Simulation summary

A Zn atom (neighbours O at 1.93, 1.96, 2.17 and 2.38 Å; H at 1.66 Å; nearest metal In at 2.65 Å; 1.66 Å from the defect) at an O vacancy holding one H (charge -1; as H on metal; the missing O was bonded to 1 In, 1 Ga and 1 Zn; nearest metals Zn at 1.6 Å, In at 2.0 Å, Ga at 2.5 Å, Zn at 3.1 Å and Zn at 3.5 Å) in melt-quenched amorphous InGaZnO4 (quench rate 270 K/ps) was studied in HSE06 on r²SCAN geometries (remark: such values missed their lab check; a learned potential made the glass; it may ionize in a larger cell; metals trap two of the electrons, and in HSE06 such forms are almost never as stable as charge +1; includes a lasting rearrangement of the glass), where its nuclear quadrupole coupling constant C_Q of ⁶⁷Zn equals 44.4 MHz and its asymmetry ηQ of the quadrupole coupling tensor equals 0.38.

A C atom (in C8H19HfN2; bonded to 2 H, N and C; one of 3 alike) of the adsorbed product of the step O-Hf(NEt2)3* → O-Hf(NEt2)(NEtCHMe)* + HNEt2 (earlier: Hf(NEt2)4 binds at O-H and loses NEt2 as HNEt2) on α-cristobalite SiO2 (101) with silanol number αOH = 4.9 nm⁻² (single silanols) (surface coverage 0.61 nm⁻²) was studied in HSE06 ΔSCF on r²SCAN+rVV10 geometries (remark: its lab check passed, but had no case like this; the product may have lower forms), where its C 1s binding energy (referenced to the vacuum level of the adsorbate-free surface, calibrated to one measured line) equals 290.65 eV.